Computed values

Compound & Space group & Case & Functional & Remark & Result \\
\hline
(101)-oriented alpha-cristobalite SiO$_2$ with a silanol number of 4.9 OH/nm2 (all single silanols) & - & reaction O-GeMe3* + H → O-GeMe2* + CH4 (ligand's removal by a hydrogen atom; following O-H* + GeMe4 → O-GeMe3* + CH4; the grafted Ge is bonded to one O of the surface), cell area 1.63 nm² & transition-state theory on HSE06-D3(BJ)//r2SCAN+rVV10 & not checked against measurements & log10 of the rate of crossing the barrier in s⁻¹ (from the gas at 1 Torr, per free site, 100 °C) -4.9; log10 of the rate of crossing the barrier in s⁻¹ (from the gas at 1 Torr, per free site, 200 °C) -2.8; log10 of the rate of crossing the barrier in s⁻¹ (from the gas at 1 Torr, per free site, 300 °C) -1.5; log10 of the rate of crossing the barrier in s⁻¹ (from the gas at 1 Torr, per free site, 400 °C) -0.5 \\
amorphous In-Ga-Zn oxide (In:Ga:Zn = 1:3:6) & - & O atom (bonded to 1 Ga and 3 Zn; 2.57 Å from the defect) at an O vacancy (charge 0; the missing O was bonded to 1 In, 1 Ga and 2 Zn; nearest metals Zn at 1.6 Å, Zn at 1.7 Å, In at 2.2 Å, Ga at 2.4 Å and Zn at 2.8 Å) & DFT (r2SCAN) & such values missed their lab check; a learned potential made the glass; the sign means little, as η is near 1 & quadrupole coupling C_Q of ¹⁷O -2.39 MHz; field-gradient asymmetry η 0.97 \\
reaction Ir(hfac)(CO)2(g) + 7 H2O(g) → Ir(s) + CF3CHO(g) + 5 CO2(g) + 11/2 H2(g) + 3 HF(g) & - & hfac: hexafluoroacetylacetonate & CCSD(T) with measured sublimation enthalpies & - & reaction enthalpy at 298 K 0.53 eV \\
rock salt Al0.67Sc0.33N with Zn on 2.08% of the cation sites and O on 2.08% of the anion sites & - & stress-free, one quasi-random Al31Sc16ZnN47O cell & r2SCAN+rVV10 & - & effective coordination number of N 5.8; mean bond length of N 2.095 Å; effective coordination number of O 4.3; mean bond length of O 2.042 Å \\
SnO$_2$:I (P42/mnm, 2.08% of the O sublattice, [I] = 1.1×10²¹ cm⁻³) & - & periodic neutral doping, host r2SCAN lattice, single mirror plane at the site, without spin-orbit coupling & HSE06 on r2SCAN geometries & not checked against measurements; another form is close in energy, and other methods may prefer it & Fermi level above the conduction band edge (undoped host with as many electrons in rigid bands) 1.317 eV; density of states at the Fermi level (undoped host with as many electrons in rigid bands) 1.7e+21 per eV per cm³ \\
C & Fd$\bar{3}$m & Mg–Sn defect pair ($\mathrm{Mg_{C}}$–$\mathrm{Sn_{C}}$), charge +2, spin 1, about C3v symmetry, nucleus: C with 4 C at 1.53 to 1.55 Å, 2.37 Å from the atom with the most spin, mean of 3 alike & DD-PBE0 on HSE06 geometries & probably depends on the cell's size & isotropic ¹³C hyperfine coupling a 4.86 MHz; axial ¹³C hyperfine coupling b (A∥ = a + 2b) 1.58 MHz; net spin on the atom (in its Voronoi cell) 0.021 electrons \\
elementary step Al(CH3)Cl2* → AlCl2* + CH3* on the Al-terminated D0₂₃-ZrAl3(110) slab & - & - & harmonic transition-state theory on r2SCAN+rVV10//rev-vdW-DF2 & the same calculation in rev-vdW-DF2 missed its lab check on barriers & log10 of the forward rate constant in s⁻¹ (200 °C) 9.1; log10 of the forward rate constant in s⁻¹ (300 °C) 9.6; log10 of the forward rate constant in s⁻¹ (400 °C) 10.0; log10 of the backward rate constant in s⁻¹ (300 °C, per site at unit coverages) 12.5; log10 of the reaction probability per collision from the gas (300 °C) 0.0 \\
Ge-doped AlAs (F-43m, 3.4×10²⁰ cm⁻³, 1.56% of As sites substituted) & - & without spin-orbit coupling, periodic arrangement of neutral dopant atoms, undoped bulk r2SCAN cell dimensions & LAK on r2SCAN geometries & not checked against measurements; its carriers are neither clearly free nor bound; the valence band edge is ill-defined & mean energy of the minority-spin Ge p level in the valence band (above the valence band edge) -0.140 eV; bottom of the minority-spin Ge p level in the valence band (above the valence band edge) -0.22 eV; top of the minority-spin Ge p level in the valence band (above the valence band edge) -0.060 eV; filling of the minority-spin Ge p level in the valence band 100 %; share on Ge of the minority-spin Ge p level in the valence band 28 % \\